DFT results

With PBEsol+DMFT at 600 K, paramagnetic, we obtain for Na2Mn(SeO4)2·2H2O (#14) a maximum DMFT instantaneous local moment √⟨m_z²⟩ of 4.87 μ_B, a largest long-lived local moment along one axis in paramagnetic DMFT of 4.86 μ_B and a calculated energy gap of the paramagnetic state from dynamical mean-field theory of 3.7 eV. Calculations on the (10-12) face of ε′-FeH with r2SCAN yield a WF of 4.31 eV. With PBEsol, we obtain for the (0001) face of AcVGe3 (#194) a surface formation energy of 1.33 J/m^2. Calculations on Li4HgS3 (#9) with HSEsol yield a volume per atom of 19.0 Å³ per atom.